First-principles data

Formula, Symmetry, System, Theory, Remark, Result, experimental value
Mo₄GaSe₈, "I-4m2, #119", "S substitutional on Se (S_Se) (3-fold site), substituted fraction x = 1/16", GGA-PBEsol, "doubtful: the cells may differ in a second way, such as a distortion that only some of them made, so their differences needn't come from the stated change", substitution energy -0.61 eV, -
Nb2V3Al, P63/mmc, "(10-10) surface, 12.7 Å film", r²SCAN, -, mean distance to the nearest neighbour 2.527 Å; distance between the film's outermost nuclei 11.53 Å; shortest distance between two atoms 1.841 Å, -
CaRh₂GaGe, "I4mm, #107", "neutral Rh antisite on the Ge site (Rh_Ge), 25 atoms per supercell, pure elements as reference", r2SCAN+rVV10, -, formation energy 2.27 eV, -
NbMoAl6, C2/m, -, HSE, -, density of states within about 0.4 eV of the Fermi level 0.145 states/eV per atom; spin polarisation near the Fermi level 13.39 %; largest spin moment on one atom 0.591 μB, -
BaO₃, "Aea2, #41", "(010) facet, 10.7 Å thick layer", r²SCAN, -, surface energy 0.41 J/m², -
Cs2TcF6, P-3m1, "K substituting for Cs, 16.7% K", MGGAC, -, density of states within about 0.4 eV of the Fermi level 0.933 states/eV per atom, -
Ca₄YSe₅, "I4/mmm, #139", "(001) facet, 14.6 Å thick layer", HSE, doubtful: it includes the strain energy of another functional's geometry, surface energy 0.39 J/m², -
Ca₄Au₃Sb, "I4/mmm, #139", "neutral Au monovacancy (V_Au) (14-fold site), 32 atoms per supercell, pure elements as reference", GGA-PBEsol, -, formation energy 0.97 eV, -
Zr₂Ti₃Ir, "R-3m, #166", "Hf substitutional on Ti (Hf_Ti), substituted fraction x = 1/12", GGA-PBEsol, -, density of states within about 0.4 eV of the Fermi level 1.116 states/eV per atom, -
rock-salt ZnO, Fm-3m, "V substituting for Zn, 12.5% V", GGA-PBEsol, "doubtful: the moment doesn't fit the electron count, so bands are partly filled on this k-mesh", theoretical widest gap near the Fermi level 1.059 eV; theoretical gap between filled and empty levels 0.000 eV, undoped ZnO (P63mc): band gap 3.4 eV (0 K)
FePbO₃, "R-3, #148", -, HSE, doubtful: it includes the strain energy of another functional's geometry, formation energy -1.10 eV per atom, -
Cu₆Zn, "R-3, #148", "(11-20) facet, 10.1 Å thick layer", r²SCAN, -, work function 4.42 eV, -
RaCd₂P₂, "P-3m1, #164", -, r²SCAN, -, hole mass (harmonic mean over directions) 0.191 m_e, -
TiNb₂Mo, "Fm-3m, #225", "(110) facet, 4.5 Å thick layer", HSE, doubtful: it includes the strain energy of another functional's geometry, surface energy 2.30 J/m², -
Co₂PdAl₃, "P4/mmm, #123", "neutral Pd monovacancy (V_Pd), 24-atom supercell", r²SCAN, -, density of states within about 0.4 eV of the Fermi level 0.376 states/eV per atom, -
Chevrel-phase NpMo₆Se₈, -, -, HSE, -, largest spin moment on one atom 3.329 μB, -
Ag8P, I4/mmm, "neutral H interstitial, 27-atom cell", r²SCAN, -, density of states within about 0.4 eV of the Fermi level 0.277 states/eV per atom, -
Ag₂AlBO₄, "I-4, #82", "(100) facet, 9.6 Å thick layer", HSE12s, -, electron affinity 3.74 eV, -
scandium digermanide, "C2/c, #15", -, r²SCAN, -, lattice constant a 5.404 Å; lattice constant b 5.403 Å; lattice constant c 15.36 Å, -
RhPt₂, -, "thin (001)-oriented layer, roughly 12 Å in thickness, outermost Pt sites occupied by Pd", HSE, -, density of states within about 0.2 eV of the Fermi level 1.179 states/eV per atom, -
Hf₂Pd₂Cu₂InGa, "P-4m2, #115", "neutral Hf monovacancy (V_Hf) (14-fold site), 32-atom supercell", r²SCAN, -, mean outward shift of the defect site's first shell of neighbours -0.279 Å; largest shift of a host atom 1.136 Å, -
In₈N₃P₂As₃, "Pm, #6", "neutral P monovacancy (V_P) (site 2 of 2), 32-atom supercell", r2SCAN+D3(BJ)-ATM, "doubtful: the moment doesn't fit the electron count, so bands are partly filled on this k-mesh", net spin moment of the cell 0.616 μB; largest spin moment on one atom 0.036 μB, -
K2RbAg3O6, P2/m, -, GGA-PBEsol, doubtful, static dielectric constant 9.3, -
BaAg₂InSn, "Imm2, #44", "(100) facet, 9.4 Å thick layer", r²SCAN, -, surface energy 0.66 J/m², -
Pb₄S₃Se, "Fmm2, #42", "neutral interstitial Pb (Pbᵢ), 32 atoms per supercell, pure elements as reference", GGA-PBEsol, -, formation energy 2.60 eV, -
Mg2Co4AsP3, Amm2, -, GGA-PBEsol, -, theoretical band gap 0.00 eV, -
Ti₂PtGe₂, "P4/mbm, #127", -, GGA-PBEsol, -, bulk modulus 164 GPa, -
Pd₂Sn₄Sb, "R-3m, #166", -, SevenNet-0 (machine-learned potential), -, lowest optical phonon at the zone centre (negative if imaginary) 27.06 cm⁻¹, -
Na3LiWO5, P-1, "neutral W-on-Na antisite (site 2 of 3), 40-atom cell", GGA-PBEsol, "doubtful: differences from other cells or methods may come from unequal k-meshes, smearings or other settings", largest spin moment on one atom 0.519 μB, -
Hf4ZnInC2, P-6m2, "neutral Hf vacancy (site 2 of 2), 32-atom cell", AM05, -, density of states within about 0.4 eV of the Fermi level 0.461 states/eV per atom, -
CaBi2SnO6, R3, "neutral He interstitial, 40-atom cell, from the pure elements", DFT-LDA, doubtful: it includes the strain energy of another functional's geometry, formation energy 0.50 eV, -
ZrTaCr₂O₈, "Cmmm, #65", "neutral O monovacancy (V_O) (next to 2 Cr and 1 Zr), 24-atom supercell", HSE, -, net spin moment of the cell 12 μB; largest spin moment on one atom 2.864 μB, -